Computed values

crystal; system; functional; remark; result
a-InGaZnO (In:Ga:Zn = 10:1:1); "Ga atom (bonded to 5 O; 2.48 Å from the defect) at interstitial H (charge -1; as a hydroxyl; nearest metals Ga at 2.5 Å, In at 2.7 Å, In at 2.9 Å, In at 2.9 Å and In at 2.9 Å)"; r2SCAN; "such values missed their lab check; a learned potential made the glass; metals trap two of the electrons, and in HSE06 such forms are almost never as stable as charge +1; the sign means little, as η is near 1"; "⁷¹Ga QCC (C_Q) -13.8 MHz; asymmetry parameter of the nuclear quadrupole interaction 0.92"
pristine NiO(100) surface; reaction NiCl2* + CO(g) → NiCl2(CO)* at a top Ni atom (originally bonded to 5 O), cell area 1.38 nm²; RPBE//r²SCAN+rVV10; "not checked against measurements; a state may be metastable"; energy of reaction for ligand uptake -0.79 eV
β-Si3N4(0001) with respective NH2 and NH surface densities of 6.0 and 6.0 nm⁻²; reaction N-H* + Ge(OMe)4 → N-Ge(OMe)3* + MeOH (first ligand exchange), simulation cell of area 1.50 nm²; RPBE//r²SCAN+rVV10; not checked against measurements; "adsorption energy E_ads of the reactant (negative = exothermic) 0.68 eV; ΔE_rxn (separated reactants → separated products) 0.35 eV; ΔE from infinitely separated reactants to infinitely separated products for the best of the sites tested 0.35 eV; energy of reaction with all products still adsorbed, relative to the isolated reactants 0.74 eV; energy of desorption of the volatile reaction product -0.40 eV"
non-crystalline In2O3; "In atom (with a share of the trapped electrons; neighbours O at 2.11, 2.15, 2.24 and 2.38 Å; nearest metal In at 3.15 Å; 2.01 Å from the defect) at an O vacancy (charge 0; the missing O was bonded to 4 In; nearest metals In at 2.0 Å, In at 2.1 Å, In at 2.3 Å, In at 2.8 Å and In at 3.4 Å)"; HSE06 on r²SCAN geometries; "such values missed their lab check, which had only other elements; a learned potential made the glass; the structure isn't a minimum in HSE06; it may ionize in a larger cell"; "¹¹⁵In NMR quadrupolar coupling parameter C_Q 366 MHz; asymmetry parameter of the nuclear quadrupole interaction 0.69"